* PrPS in No. 62: DFT (r2SCAN) first moment of the normalized praseodymium partial phonon density of states 119 1/cm, first moment of the normalized phosphorus partial phonon density of states 264 1/cm, first moment of the normalized sulfur partial phonon density of states 238 1/cm
* LaCrS3 in Pnma: DFT (r2SCAN) first moment of the normalized lanthanum partial phonon density of states 111 1/cm, first moment of the normalized chromium partial phonon density of states 220 1/cm, first moment of the normalized sulfur partial phonon density of states 245 1/cm